crystal, system, method, remark, transition level above valence band of InAs (+2/0) [eV]
oxygen vacancy near the interface between Al2O3 and In-terminated InAs(001), "1.8 Å into the amorphous Al2O3 from interface 2, the lower cation-terminated (001) face of InAs against Al2O3, at a site bonded to 3 Al", TASK, one site in one model; one charge is only metastable; the defect moves or rebonds away from this site; not converged with the cell's size; a lower structure may be missing; the same calculation in HSE06 missed its lab check, 2.51